DFT results

Formula & Symmetry & Case & Functional & Remark & Result \\
\hline
wurtzite GaN & P63mc & As on N's site next to Ge on Ga's site, charge +1, atom: N with 1 Ge at 1.88 Å and 3 Ga at 1.96 to 2.00 Å, 1.9 Å from the defect & PBEsol ΔSCF on r2SCAN geometries & such values missed their lab check & N 1s binding energy shift with respect to the pristine bulk 0.83 eV \\
2H-aluminium nitride & - & S$_\text{N}$-v$_\text{N}$, charge -2, atom: N with 4 Al at 1.84 to 2.07 Å, 3.1 Å from the defect & r2SCAN ΔSCF & such values missed their lab check & N 1s binding energy shift with respect to the pristine bulk -1.84 eV; N 1s BE shift due to initial-state effects, relative to the perfect lattice -1.52 eV; final-state relaxation contribution to the N 1s BE shift from the perfect-lattice value -0.32 eV \\
pair of (001) TiN electrodes separated by amorphous HfO$_2$ and amorphous SiO$_2$ (stack enriched in O by 1.7 atoms/nm²) & - & N atom (bonded to 1 H at 1.02 Å and 5 Ti at 2.13 to 2.29 Å; bonded to the added H; in the electrode's outer plane against the amorphous HfO2) at interstitial H (1.0 Å outside the electrode's outer plane against the amorphous HfO2) in a stack & PBEsol ΔSCF on r2SCAN geometries & atoms' shifts narrowly missed their lab check; one small model of the interface; the stack has a lower, rebuilt form & change in the same atom's N 1s binding energy on introducing the defect 0.68 eV; initial-state term of ΔE$_B$(N 1s) relative to the same atom in the defect-free model 0.16 eV; contribution of final-state screening to the nitrogen 1s XPS shift compared with the same atom without the defect 0.52 eV \\
hydroxylated h-La$_2$O$_3$(0001) with 10.0 OH nm⁻² & - & N atom (in C9H24HfN3; bonded to 2 C and Hf; accepting an H bond from O; one of 3 alike) of the adsorbed product of the step O-H* + Hf(NEtMe)4 → O-Hf(NEtMe)3* + HNEtMe, coverage 0.83 × 10¹⁴ cm⁻² & PBEsol ΔSCF on r2SCAN+rVV10 geometries & not checked against measurements; one of several forms of this termination; the surface is metastable, as it has a lower form; the product may have lower forms; a little less sure, as it converged slowly & E$_B$(N 1s) − E$_B$(N 1s of N bonded to 2 C and one Hf in gaseous TEMAH) -1.56 eV \\